Computed values

Task: estimate the PBE0-D3(BJ)//ωB97X-D3(BJ) result for the reaction WOF<sub>4</sub> + HN(CH<sub>3</sub>)<sub>2</sub> → WO(N(CH<sub>3</sub>)<sub>2</sub>)F<sub>3</sub> + HF in the gas phase (remark: the same calculation in ωB97M-V missed its lab check on transition metals' reaction enthalpies).
Answer: enthalpy of reaction at 298 K 18.8 kJ/mol